First-principles data

crystal; symmetry; system; method; remark; surface energy [J/m^2]
RbS4Tl; P1; (1 1 1) face; r²SCAN+rVV10; -; 0.23
ytterbium tetraboride (YbB4); P4/mbm; (2 0 1) face; r²SCAN+rVV10; -; 2.29
Sc5Si4; P4_12_12; (0 0 1) face; r2SCAN; -; 1.46
BeGa2O7Sm2; P-42_1m; (3 1 0) face; r2SCAN; -; 1.46
Ag2GeHgTe4; I-42m; (0 0 1) face; r²SCAN+rVV10; -; 0.33
AlCeRu; Pnma; (1 0 1) face; r2SCAN; -; 1.38
Pd5Ti3; P4/mmm; (1 1 2) face; PBEsol; -; 1.97
AsIr6O36Y17; P1; (0 0 1) face; r2SCAN; may be polar; 1.21
Ag2S; Cmcm; (021) surface; r²SCAN+rVV10; perhaps lowered by a distortion; 0.52
Ni2TiZr; Amm2; (1 1 1) face, without spin polarization; r2SCAN; -; 1.77
Mo3Mn3B8; Pmm2; (112) surface; r2SCAN; -; 2.03
AlC4N2H4Br3; C2/c; (1 1 0) face; r²SCAN+D4; -; 0.15